1. α-cristobalite SiO2(101) with 4.9 single silanols per nm², reaction O-H* + La(iPrCp)3 → O-La(iPrCp)2* + iPrCpH (first ligand exchange), 1.63 nm² cell: HSE06-D3(BJ)//r2SCAN+rVV10 (remark: r2SCAN+rVV10 missed its lab check on barriers; crowded by its periodic images) activation barrier (from the adsorbed state) 0.73 eV, transition-state energy (relative to the separated reactants) -1.11 eV, reverse barrier (from the adsorbed products) 0.59 eV